Within r²SCAN, silver at the [11̄0] tilt Σ11 (332) symmetric coincidence-site-lattice grain boundary in FCC Cu (X_Cu substitutional at the GB, distance to GB plane 3.3 Å, one X atom per 1.20 nm²) (remark: this method missed its lab check) is found to have an energy of the segregated solute minus that of the solute on a substitutional site in bulk Cu of -0.08 eV.

Within r2SCAN + T-matrix and Boltzmann transport, the point defect Ni_Al in alpha-alumina ([defect] = 1×10²⁰ cm⁻³, q = +1, ignoring scattering from mobile carriers) (remark: this method missed its lab check on dopants that give free carriers; the defect's scattering is probably a little low) is found to have a mean inverse phonon lifetime at 2 THz from defect-induced force-constant changes alone of 0.095 ns⁻¹, a mean inverse phonon lifetime at 3 THz from defect-induced force-constant changes alone of 0.52 ns⁻¹, a mean inverse phonon lifetime at 4 THz from defect-induced force-constant changes alone of 1.7 ns⁻¹, a mean inverse phonon lifetime at 6 THz from defect-induced force-constant changes alone of 9.8 ns⁻¹, a mean inverse phonon lifetime at 8 THz from defect-induced force-constant changes alone of 29 ns⁻¹ and a mean inverse phonon lifetime at 12 THz from defect-induced force-constant changes alone of 56 ns⁻¹.

Within HSE, hexagonal CaPt₅ (P6/mmm, No. 191) (r2SCAN-relaxed structure) is found to have a product of bulk resistivity and electron mean free path for current along a, with constant mean free path of 14.1 ×10⁻¹⁶ Ω m², a product of bulk resistivity and electron mean free path for current along c, with constant mean free path of 8.26 ×10⁻¹⁶ Ω m² and a ρλ (constant λ, from direction-averaged σ) of 11.4 ×10⁻¹⁶ Ω m².

Within ωB97M-V/SMD//B3LYP-D4, the aqueous cleavage of the Ti-N bond of Ti(OH)3-NHTi(OH)3 (a cluster model of the oxidised surface of a nitride of Ti) by HCl (3 further explicit waters, etchant at 1 mol/L, its parts already together, a path on which the metal first binds the new group) (remark: this method missed its lab check; includes the metal's uptake of water; the metal may hold too few waters; forms with a further bridge, which can be much lower, were left out) is found to have an Eel(reactant complex) − Eel(separated reactants) of -117.7 kJ/mol, a ΔE‡_el (separated reactants → TS1, Ti-Cl bond formation) of -111.4 kJ/mol, an electronic energy of the pre-cleavage intermediate bearing a new non-water ligand on the metal, referenced to the free reactants of -118.3 kJ/mol, an electronic energy of TS2 (Ti-N bond cleavage) relative to the separated reactants of -90.8 kJ/mol and an electronic energy of the product complex relative to the isolated reactants of -171.2 kJ/mol.